{"formula": "amorphous InZnO_x (In/Zn = 5/1)", "case": "In atom (with a share of the trapped electrons; neighbours O at 2.12, 2.15 and 2.18 Å; nearest metal Zn at 2.76 Å; 1.23 Å from the defect) at an O vacancy (charge 0; the missing O was bonded to 2 In and 1 Zn; nearest metals In at 1.2 Å, In at 2.1 Å, Zn at 2.2 Å, Zn at 3.1 Å and In at 3.4 Å)", "xc": "LAK on r2SCAN geometries", "remark": "such values missed their lab check, which had only other elements; a learned potential made the glass", "quadrupole coupling C_Q of ¹¹⁵In [MHz]": 203, "field-gradient asymmetry η": 0.10}
{"formula": "amorphous indium gallium zinc oxide with an atomic ratio of In:Ga:Zn = 2:1:2", "case": "In atom (bonded to 5 O; 2.93 Å from the defect) at an O vacancy holding two H (charge 0; as two H on metals; the missing O was bonded to 2 In and 1 Zn; nearest metals Zn at 2.0 Å, In at 2.1 Å, Zn at 2.9 Å, In at 3.1 Å and Zn at 3.4 Å)", "xc": "HSE06 on r2SCAN geometries", "remark": "such values missed their lab check, which had only other elements; a learned potential made the glass; includes a lasting rearrangement of the glass", "quadrupole coupling C_Q of ¹¹⁵In [MHz]": -69}